Within the study of doping limits (r2SCAN, against HSE06's band edges), sphene (TiCaSiO5) (C2/c) is found to have a Fermi-level limit for hole doping, measured upward from the top of the valence band of 1.77 eV and a CBM energy minus n-type Fermi-level pinning energy of -0.28 eV.

Au2SiO3 (C2/c) was studied in the study of doping limits (r2SCAN, against HSE06's band edges), where its Fermi-level limit for hole doping, measured upward from the top of the valence band equals -1.11 eV and its CBM energy minus n-type Fermi-level pinning energy equals 1.74 eV.